First-principles data

When a Ga atom (bonded to 5 O; to 4 O without the defect; 2.43 Å from the defect) at interstitial H (charge -1; as a hydroxyl; nearest metals Ga at 2.4 Å, Zn at 2.5 Å, Zn at 2.5 Å, Zn at 2.9 Å and Ga at 3.1 Å) in low-density non-crystalline InGaZnO4 (mass density 5.53 g/cm³) is calculated with LAK on r2SCAN geometries (remark: such values missed their lab check; a learned potential made the glass; it may ionize in a larger cell; metals trap two of the electrons, and in HSE06 such forms are almost never as stable as charge +1; includes a lasting rearrangement of the glass), the ⁷¹Ga C_Q is 18.8 MHz.
When a Ga atom (bonded to 5 O; 3.94 Å from the defect) at an O vacancy (charge 0; the missing O was bonded to 3 Ga; nearest metals Ga at 1.3 Å, Ga at 1.7 Å, Ga at 2.4 Å, Ga at 3.3 Å and Ga at 3.7 Å) in amorphous Ga2O3 is calculated with LAK on r2SCAN geometries (remark: such values missed their lab check; a learned potential made the glass), the ⁷¹Ga C_Q is -7.8 MHz.